Simulation summary

When the Ca adatom on Ca/Si-terminated CrB-type CaSi(001) (ideal cut) is calculated with r²SCAN (remark: not checked against measurements; uses lower magnetic states in which it wasn't relaxed; this ideal face wouldn't be stable in equilibrium), the Vineyard attempt frequency across [100] is 7.3 THz and the unstable-mode frequency at the saddle point, across [100] (magnitude) is 1.1 THz.